Simulation summary

When a neutral Al vacancy (site 4 of 4) in GaAl4B3N8 (Cm) (32-atom cell, from the pure elements) is calculated with PBEsol (remark: doubtful), the formation energy is 8.50 eV.
We ran LDA on tetragonal MgIn2SiO6 (I4/m) and found that its volume is 9.7 Å³/atom.